Within r²SCAN, tetragonal Mo<sub>2</sub>Rh<sub>3</sub>Zn (space group P4/mmm, tetragonal) (remark: metallic, and in good metals electrons carry most of the heat) is found to have a bulk/shear modulus ratio of 2.00, a longitudinal elastic wave velocity (v<sub>l</sub>) of 6.13 km s⁻¹, a v<sub>t</sub> of 3.36 km s⁻¹, an average acoustic velocity of 3.74 km s⁻¹, a θ<sub>D</sub> of 461 K and an amorphous limit of the lattice thermal conductivity of 1.2 W/m·K. orthorhombic Al<sub>2</sub>Se<sub>2</sub>S (space group Imm2, orthorhombic) was studied in r2SCAN+rVV10, where its bulk/shear modulus ratio equals 1.56, its longitudinal elastic wave velocity (v<sub>l</sub>) equals 4.46 km s⁻¹, its v<sub>t</sub> equals 2.62 km s⁻¹, its average acoustic velocity equals 2.91 km s⁻¹, its θ<sub>D</sub> equals 301 K and its amorphous limit of the lattice thermal conductivity equals 0.65 W/m·K. Within r²SCAN, tetragonal Sr<sub>2</sub>Pd<sub>3</sub>CuSi<sub>4</sub> (space group P-4m2, tetragonal) (remark: metallic, and in good metals electrons carry most of the heat) is found to have a bulk/shear modulus ratio of 2.31, a longitudinal elastic wave velocity (v<sub>l</sub>) of 5.06 km s⁻¹, a v<sub>t</sub> of 2.65 km s⁻¹, an average acoustic velocity of 2.96 km s⁻¹, a θ<sub>D</sub> of 335 K and an amorphous limit of the lattice thermal conductivity of 0.83 W/m·K. Within r²SCAN, monoclinic SrMgP<sub>2</sub>O<sub>7</sub> (space group P2<sub>1</sub>/c, monoclinic) is found to have a bulk/shear modulus ratio of 1.59, a longitudinal elastic wave velocity (v<sub>l</sub>) of 6.08 km s⁻¹, a v<sub>t</sub> of 3.56 km s⁻¹, an average acoustic velocity of 3.95 km s⁻¹, a θ<sub>D</sub> of 503 K and an amorphous limit of the lattice thermal conductivity of 1.3 W/m·K.